When Ga3BN3As in P3m1 is calculated with MACE-MPA-0 (machine-learned potential), the lowest optical phonon frequency at Γ (imaginary shown as negative) is 80.35 cm^-1. We ran GGA-PBEsol on Al$_{2}$NiRuTi$_{2}$ in P$\bar{6}$m2, no. 187 and found that its lowest optical phonon frequency at Γ (imaginary shown as negative) is -66.71 cm^-1.